Q: What does PET-OMAD-S (machine-learned potential) give for tetragonal Y2ScAlN4 in P4mm, tetragonal?
A: The lowest zone-center optical phonon frequency (negative if imaginary) is -254.0 cm-1.

Q: What does MACE-MPA-0+D3(BJ) (machine-learned potential) give for orthorhombic HfZrTi2Se8 in Pmm2, orthorhombic?
A: The lowest zone-center optical phonon frequency (negative if imaginary) is -65.88 cm-1.

Q: What does PET-OMAD-S (machine-learned potential) give for rhombohedral ordered K0.5Na0.5Cl in R-3m, rhombohedral?
A: The lowest zone-center optical phonon frequency (negative if imaginary) is 110.2 cm-1.

Q: What does PBE+U give for GeCO4 in F-43m?
A: The lowest zone-center optical phonon frequency (negative if imaginary) is -262.3 cm-1, the mean clamped-ion dielectric constant is 2.696, the directionally averaged long-wavelength refractive index is 1.642 and the linear birefringence (e-ray index minus o-ray index) is 0.000.

Q: What does PET-OMat-S (machine-learned potential) give for HgMgS2 in P3m1?
A: The lowest zone-center optical phonon frequency (negative if imaginary) is 52.76 cm-1.

Q: What does r2SCAN give for orthorhombic GeSi2 in Imm2, orthorhombic (1 GPa)?
A: The lowest zone-center optical phonon frequency (negative if imaginary) is 107.9 cm-1.

Task: estimate the PET-OMAD-S (machine-learned potential) result for rhombohedral SiMoN2 in R-3m, rhombohedral.
Answer: lowest zone-center optical phonon frequency (negative if imaginary) 208.9 cm-1

Q: What does PBE give for AgYSe2 in P3m1?
A: The lowest zone-center optical phonon frequency (negative if imaginary) is 50.64 cm-1.

Task: estimate the BLYP result for MgSnN2 in R3m.
Answer: lowest zone-center optical phonon frequency (negative if imaginary) 120.8 cm-1

Q: What does SevenNet-0 (machine-learned potential) give for trigonal Ti2Si3C5 in P3m1, trigonal?
A: The lowest zone-center optical phonon frequency (negative if imaginary) is 64.58 cm-1.

Task: estimate the rev-vdW-DF2 result for tetragonal BaSnO2 in P4mm, tetragonal.
Answer: lowest zone-center optical phonon frequency (negative if imaginary) 125.4 cm-1

Task: estimate the MACE-MPA-0 (machine-learned potential) result for orthorhombic W2MoSi6 in C222, orthorhombic (ε_[001] = -1.5%, uniaxial).
Answer: lowest zone-center optical phonon frequency (negative if imaginary) 126.9 cm-1